First-principles data

atomic F adsorbed on amorphous SiO2 with 4.1 OH per nm², coverage 0.69 per nm² / RPBE-D3//r2SCAN+rVV10 (remark: the same calculation in r2SCAN+rVV10 missed its lab check; one small patch, and a learned potential made the glass; the surface is metastable, as it has a lower form; a bond of the surface opens) / ΔE_ads (negative means binding) -2.03 eV / adsorption energy relative to ½ F2 -1.05 eV